Crystal & Space group & Method & Bulk modulus [GPa] \\
\hline
ordered Ga$_{0.75}$Al$_{0.25}$As$_{0.75}$Sb$_{0.25}$ & Amm2, No. 38 & MACE-MPA-0 (machine-learned potential) & 58 \\